First-principles data

amorphous InGaZnO4 with a low mass density of 5.53 g cm⁻³, In atom (bonded to 5 O; to 6 O without the defect; 2.51 Å from the defect) at an O vacancy holding one H (charge +1; as H on metal; the missing O was bonded to 4 In; nearest metals In at 2.2 Å, In at 2.3 Å, In at 2.5 Å, In at 2.5 Å and Ga at 3.5 Å) by LAK on r2SCAN geometries (remark: such values missed their lab check, which had only other elements; a learned potential made the glass) → C_Q(¹¹⁵In) 242 MHz